r2SCAN+rVV10 run on HgGaPaCl6 (space group P-31c, No. 163) finished: average QTAIM atomic volume of Hg = 42.2 Å³, average QTAIM atomic volume of Ga = 24.2 Å³, average QTAIM atomic volume of Pa = 17.9 Å³, average QTAIM atomic volume of Cl = 34.1 Å³
r2SCAN run on ordered CoGa0.5Al0.5 (space group P4/mmm, No. 123) finished: cell volume per atom = 12 Å³/atom